DFT results

Q: What does vdW-DF2 give for a neutral antimony-on-indium antisite defect (next to 4 Sb) in ordered In0.5Al0.5As0.25Sb0.75 [P3m1] (32-atom cell, chemical potentials of the pure elements) (remark: doubtful: it includes the strain energy of another functional's geometry)?
A: The defect formation energy is 1.38 eV.

Q: What does r²SCAN+rVV10 give for a neutral vacant oxygen site (next to 2 Ga and 1 Ge) in Ga2Sc2GeO8 [C2/m] (26-atom cell, chemical potentials of the pure elements)?
A: The defect formation energy is 5.75 eV.

Task: estimate the DFT-PBEsol result for a neutral Rh vacancy in Fe4Rh4Ni5 [P-1] (26-atom cell, from the pure elements).
Answer: defect formation energy 1.89 eV

Task: estimate the hybrid DFT (HSE06) result for a neutral vacant nickel site (site 2 of 3) in Al8AgNi6Pt [Cmmm] (32-atom cell, chemical potentials of the pure elements) (remark: doubtful: it includes the strain energy of another functional's geometry).
Answer: defect formation energy 1.14 eV

Task: estimate the DFT-PBEsol result for a neutral vacant germanium site in a sheet of Ge6SnSe8 (30-atom cell, chemical potentials of the pure elements).
Answer: defect formation energy 0.90 eV

Task: estimate the AM05 result for a neutral Ir interstitial in BaCaIr2N2 [P-4m2] (24-atom cell, from the pure elements) (remark: doubtful: it includes the strain energy of another functional's geometry).
Answer: defect formation energy 3.20 eV

Task: estimate the r²SCAN+D3(BJ) result for a neutral vacant selenium site (next to 1 Mo and 2 V) in VMo3S6Se2 [Pm] (24-atom cell, chemical potentials of the pure elements).
Answer: defect formation energy 2.18 eV

Task: estimate the DFT (LDA) result for a neutral vacant oxygen site (site 2 of 5) in Mg2AsPO7 [Cm] (55-atom cell, chemical potentials of the pure elements) (remark: doubtful: it includes the strain energy of another functional's geometry).
Answer: defect formation energy 2.95 eV